[DFT-LDA] polar orthorhombic (Pca21) HfO2 with Al on 6.25% of the cation sites and Nb on 6.25% of the cation sites, ε_biax = 0%, (001) film, one Hf28Al2Nb2O64 SQS, monodomain, axes: 1 long, 3 along P (P = 0 in fluorite) (remark: not checked against measurements): elastic constant C44 = 90 GPa, elastic constant C55 = 89 GPa, elastic constant C66 = 128 GPa
[GGA-PBEsol] perovskite SrTiO3 supercell of 8 formula units with 1 Ti replaced by Sc and 1 H added interstitially, most favorable arrangement found, cell and ions relaxed, space group P1, pseudo-cubic axes with a ≤ b ≤ c, monodomain fixed-strain response at 0 K (remark: the same calculation in r2SCAN+rVV10 missed its lab check; seems to include a switch that may be irreversible; the cell is polar, so this may be a frozen ferroelectric's response; its symmetry isn't settled; omits the quantum motion that keeps real SrTiO3 non-polar): permittivity between fields of ±1 MV/cm (along b) = 147, polarization induced by 1 MV/cm (along b, in the stiffer sense) = 10.25 μC/cm², energy density stored at 1 MV/cm (along b, in the stiffer sense) = 3.78 J/cm³, polarization induced by 1 MV/cm (along b, in the softer sense) = 15.65 μC/cm², energy density stored at 1 MV/cm (along b, in the softer sense) = 3.71 J/cm³
[rev-vdW-DF2] Si(100)-(2×1), with one H on each dimer atom, band of the skeletal bend at CH bonded to two C and Hf (mixed with the skeletal bend at Hf bonded to five C, two N and Si; bend of CH bonded to two C and Hf; 2 modes per cell) at the reacting site after the step Si-H* + HfCp(NMe2)3 → Si-Hf(C5H5)(NMe2)2* + HNMe2, 1.2 nm² cell (remark: the product may have lower forms): harmonic wavenumber (intensity-weighted mean) = 832 cm-1
[r2SCAN meta-GGA] bixbyite In2O3 (Ia-3), Fe on In's site, on the In site with 6 O neighbours at a mean 2.18 Å, net spin 3 μB at charge +2 and 4 μB at charge +1, in a metastable form at charge +1 (remark: a lower electronic state was found; such energies were too low in their lab check): vertical emission energy if radiative (electron capture at charge +2) = 0.30 eV
[PBE0-D3(BJ)] gaseous Ru(iPr-amd)2, iPr-amd: N,N'-diisopropylacetamidinato: energy of the broken-symmetry singlet relative to the triplet = 34.0 kJ/mol
[PBEsol + Boltzmann transport] C54 TiSi2(001) with one adsorbed Si atom per cell, 157 Å² surface cell, with a the shortest axis and c the longest (remark: the same calculation in r2SCAN missed its lab check on pure metals; the bare face reconstructs in this cell): diffuseness 1 - p of electron scattering (share of drift momentum lost, 0 if specular) = 0.425, added resistivity times thickness per surface of a thick film (averaged over current directions) = 7.01 μΩ cm nm, added resistivity times thickness per surface of a thick film (current along [100]) = 7.23 μΩ cm nm, added resistivity times thickness per surface of a thick film (current along [010]) = 6.79 μΩ cm nm, diffuse-scattering cross-section per defect = 28.1 Å², rise in resistivity times thickness over the clean surface's, scaled to one defect per nm² = 4.64 μΩ cm nm
[DD-PBE0 on HSE06 geometries] monoclinic hafnia, point defect V_O, charge +1, spin 1/2, on the O site with 3 Hf at a mean 2.08 Å, about C1 symmetry, nucleus: Hf with 7 O at 2.04 to 2.25 Å, 3.39 Å from the atom with the most spin: net spin on the atom (in its Voronoi cell) = 0.004 electrons
[scalar-relativistic r2SCAN] neutral Mn atom interacting with a neutral I atom in vacuum, lowest of the calculated electronic states: highest occupied orbital energy (0.3 Å apart) = -5.20 eV, highest occupied orbital energy (0.35 Å apart) = -4.67 eV, highest occupied orbital energy (0.4 Å apart) = -5.74 eV, highest occupied orbital energy (0.45 Å apart) = -5.95 eV, highest occupied orbital energy (0.5 Å apart) = -5.13 eV, highest occupied orbital energy (0.6 Å apart) = -4.83 eV
[r2SCAN+rVV10//rev-vdW-DF2] splitting of CHCC* into CH* + C2* on the mixed cobalt/silicon-terminated CoSi(100) surface (remark: the same calculation in rev-vdW-DF2 missed its lab check; the slab's lower magnetic state isn't used): activation barrier from the adsorbed reactant = 1.60 eV
[PBE0-D3(BJ)] gas-phase reaction WCl3(NMe2)3 → WCl3(NMe2)2 + NMe2 (remark: not checked against measurements): bond dissociation enthalpy at 298 K = 186.9 kJ/mol, reaction entropy at 298 K and 1 bar = 208 J/(mol K)
[LAK + Boltzmann transport with a constant mean free path] K2Cu5Te5 (Cmcm), r²SCAN geometry, a < b < c setting (remark: not checked against measurements; without dispersion, so weakly bound layers or chains may lie too far apart): transverse orbital magnetoresistance Δρ/ρ (averaged over three axes, with field times mean free path at 100 T nm) = 2.3 %, transverse orbital magnetoresistance Δρ/ρ (averaged over three axes, with field times mean free path at 1000 T nm) = 46 %, longitudinal orbital magnetoresistance Δρ/ρ (averaged over three axes, with field times mean free path at 100 T nm) = 1.2 %, longitudinal orbital magnetoresistance Δρ/ρ (averaged over three axes, with field times mean free path at 1000 T nm) = 7.3 %
[ωB97M-V/SMD//B3LYP-D4 with 12 explicit outer waters and a learned potential's vibrations] aqueous conversion of [FeF2(OH)(H2O)3]⁻ (octahedral, quintet) to [FeF2(OH)(H2O)2]⁻ (trigonal bipyramidal, quintet), equation balanced using liquid H2O (remark: not checked against measurements; unsure by about 10 kJ/mol): standard Gibbs energy change at 25 °C = 15.0 kJ/mol